r²SCAN predicts that La$_2$O [P4/mmm] has a superconducting gap of 2.1 meV, a gap spread of 40 %, a London penetration depth of 58 nm, a coherence length of 20 nm, a Sommerfeld coefficient with phonon enhancement of 18 mJ/(K² mol of formula units) and a states of both spins at Fermi level of 1.03 per eV per atom.

r²SCAN gives CuAl2-type NiTa$_2$ [I4/mcm] a superconducting gap of 0.25 meV, a gap spread of 48 %, a London penetration depth of 62 nm, a coherence length of 180 nm, a Sommerfeld coefficient with phonon enhancement of 9.1 mJ/(K² mol of formula units) and a states of both spins at Fermi level of 0.83 per eV per atom.

r²SCAN predicts that BIr$_3$Sc [Pm-3m] has a superconducting gap of 0.026 meV, a London penetration depth of 57 nm, a coherence length of 2700 nm, a Sommerfeld coefficient with phonon enhancement of 6.7 mJ/(K² mol of formula units), a states of both spins at Fermi level of 0.41 per eV per atom and a plasma energy of 4.1 eV.

r²SCAN predicts that BaPd$_5$ [P6/mmm] has a superconducting gap of 0.019 meV, a London penetration depth of 55 nm, a coherence length of 3100 nm, a Sommerfeld coefficient with phonon enhancement of 18 mJ/(K² mol of formula units), a states of both spins at Fermi level of 0.90 per eV per atom and a plasma energy of 4.2 eV.